DFT results

[r2SCAN+D3(BJ)] In5Ga3Se7S (P3m1), +1.6% biaxial strain in the (0001) plane: E_strain = 3.956 meV per atom, half-trace of the in-plane stress tensor (compression negative) = 1.473 GPa
[EAM (force field)] Ti2CuAl (Pmmm), +3% biaxial strain in the (001) plane, other dimensions held (remark: doubtful: it relaxed to a cell whose proportions differ from the given one's by over 8%): E_strain = 17.95 meV per atom, half-trace of the in-plane stress tensor (compression negative) = 5.199 GPa
[PBEsol] TaCo4Cu (F-43m), +3% biaxial strain in the (001) plane: E_strain = 21.90 meV per atom, half-trace of the in-plane stress tensor (compression negative) = 9.612 GPa
[r2SCAN+D3(BJ)] C4H12Br6O4Ta2 (P-1), -1.5% biaxial strain in the (001) plane: E_strain = 0.572 meV per atom, half-trace of the in-plane stress tensor (compression negative) = -0.449 GPa
[PBEsol] Ag2Mo2O7 (P-1), +2% biaxial strain in the (100) plane: E_strain = 2.293 meV per atom, half-trace of the in-plane stress tensor (compression negative) = 1.360 GPa
[PET-OMat-S (machine-learned potential)] orthorhombic perovskite BaTiO3, +1.5% shear strain between [010] and [100]: E_strain = 0.999 meV per atom, τ = 1.574 GPa
[EAM (force field)] Co3Pt4Cu5 (P3m1), +1.5% uniaxial strain along [11-20]: E_strain = 1.036 meV per atom, uniaxial stress (+ tensile, − compressive) = 1.693 GPa
[BEEF-vdW] BaCaAg2As2 (P-3m1), +0.75% uniaxial strain along [11-20]: E_strain = 0.331 meV per atom, uniaxial stress (+ tensile, − compressive) = 0.569 GPa
[Stillinger-Weber (force field)] Hg5SSeTe3 (R3m), -0.8% biaxial strain in the (0001) plane: E_strain = 0.931 meV per atom, half-trace of the in-plane stress tensor (compression negative) = -0.607 GPa
[PET-MAD-S 1.6 (machine-learned potential)] Nb9AsO25 (P4/n), +3% uniaxial strain along [110], other dimensions held: E_strain = 9.434 meV per atom, uniaxial stress (+ tensile, − compressive) = 7.031 GPa
[SevenNet-l3i5+D3(BJ) (machine-learned potential)] Ag5PO4F2 (Amm2), -1.5% uniaxial strain along [100]: E_strain = 0.535 meV per atom, uniaxial stress (+ tensile, − compressive) = -0.846 GPa
[PBEsol] Fe2B (I4/mcm), -2.4% biaxial strain in the (001) plane: E_strain = 18.83 meV per atom, half-trace of the in-plane stress tensor (compression negative) = -14.96 GPa
[PET-OMAD-S (machine-learned potential)] delta′-Ti2N (I41/amd), +1.5% biaxial strain in the (110) plane: E_strain = 4.999 meV per atom, half-trace of the in-plane stress tensor (compression negative) = 4.257 GPa
[r²SCAN] HfPdSi (Pnma), +1.5% biaxial strain in the (001) plane: E_strain = 7.125 meV per atom, half-trace of the in-plane stress tensor (compression negative) = 4.677 GPa
[PBEsol] K2CdSiTe4 (I-42m), +2% biaxial strain in the (110) plane: E_strain = 3.370 meV per atom, half-trace of the in-plane stress tensor (compression negative) = 0.819 GPa
[SevenNet-l3i5 (machine-learned potential)] CdZn4SeTe4 (Cm), +1.2% shear strain between [0001] and [1-100]: E_strain = 0.207 meV per atom, τ = 0.186 GPa
[r2SCAN+D3(BJ)] α-Bi2Se3, +1% uniaxial strain along [11-20], other dimensions held: E_strain = 0.727 meV per atom, uniaxial stress (+ tensile, − compressive) = 0.845 GPa
[r²SCAN] Ta3N5 (Cmcm), +1% biaxial strain in the (100) plane: E_strain = 2.797 meV per atom, half-trace of the in-plane stress tensor (compression negative) = 3.645 GPa
[vdW-DF2] SrSc2S3O (Cmc21), +2.25% biaxial strain in the (001) plane: E_strain = 6.536 meV per atom, half-trace of the in-plane stress tensor (compression negative) = 2.168 GPa
[MACE-MPA-0 (machine-learned potential)] ZnSnBi2 (Pmmn), -2% uniaxial strain along [001]: E_strain = 0.893 meV per atom, uniaxial stress (+ tensile, − compressive) = -0.498 GPa
[PBEsol] karrooite (MgTi2O5) (Cmcm), +0.8% biaxial strain in the (010) plane: E_strain = 1.148 meV per atom, half-trace of the in-plane stress tensor (compression negative) = 2.265 GPa
[PBEsol] ordered MnAl1.5Ga1.5 (C222), -1.2% biaxial strain in the (001) plane (remark: doubtful): E_strain = 3.177 meV per atom
[SevenNet-l3i5 (machine-learned potential)] Ru5Pt4 (I4/mmm), +1% uniaxial strain along [110]: E_strain = 0.725 meV per atom, uniaxial stress (+ tensile, − compressive) = 1.575 GPa
[r2SCAN+D3(BJ)] TiSe5 (Cmcm), +2.4% biaxial strain in the (010) plane, other dimensions held: E_strain = 10.92 meV per atom, half-trace of the in-plane stress tensor (compression negative) = 2.998 GPa